Computed values

## YLuO3 in P63/mmc, no. 194
HSE06 results
theoretical Eg: 4.81 eV

## Re6La4O19 in I23, no. 197
r²SCAN+rVV10 results
volumetric mass density: 8.97 g/cc
formation energy with respect to competing phases: -8 meV/atom
cohesive energy: 6.62 eV per atom
DOS(EF): 0.09 per eV per atom